Computed values

[PBEsol] Ga₅PAs₃Sb [R3m, rhombohedral]: formation energy = -0.26 eV per atom
[SevenNet-0+D3(BJ) (machine-learned potential)] SrCaZr2O6 [Cmmm]: formation energy = -3.31 eV per atom
[PBEsol+D3] K₄BeP₂ [R3̄m, rhombohedral] (remark: doubtful: it includes the strain energy of another functional's geometry): formation energy = -0.37 eV per atom
[vdW-DF-cx] Ca2Zr2Se3Te3 [Amm2] (remark: doubtful: it includes the strain energy of another functional's geometry): formation energy = -1.15 eV per atom
[PBEsol] Al2PAs [F-43m]: formation energy = -0.50 eV per atom
[PBEsol] Pb₂Zn₃S₄Se [R3m, rhombohedral]: formation energy = -0.53 eV per atom
[PET-OMat-S (machine-learned potential)] AgLu₂Ge₂ [P4/mbm, tetragonal]: formation energy = -0.66 eV per atom
[PBE+U] Rb₂CoTe₂O₆ [C2/m, monoclinic]: formation energy = -1.64 eV per atom